Within PET-OMAD-S+D3(BJ) (machine-learned potential), ordered W0.25Mo0.75S1.5Te0.5 (Imm2) (+1.5% (010) biaxial strain) is found to have a ΔE vs. the undeformed cell of 6.559 meV atom⁻¹ and a mean in-plane normal stress in the tension-positive convention of 3.678 GPa.
Within GGA-PBEsol, TaTe4 (P4/mcc) (-3.6% biaxial (001) strain at constant perpendicular cell length) (remark: doubtful) is found to have a ΔE vs. the undeformed cell of 28.86 meV atom⁻¹.